Calculated properties

PBEsol ΔSCF on r²SCAN+rVV10 geometries predicts that a surface Zn atom (bonded to 2 F and O, and to Cl of the adsorbate; 1.2 Å below the adsorbate-free surface's top heavy atom) beside reacted SiMe3Cl (split into C3H9Si (on F) and Cl (on Zn)) on fluorinated wurtzite ZnO(10-10) with 11.9 F per nm² (adsorbed at an areal density of 0.75/nm²) (remark: its lab check passed, but had no case like this; the surface is metastable, as it has a lower form; other products may be lower) has a core-level Zn 2p3/2 binding-energy shift (relative to the substrate's own line) of 0.68 eV.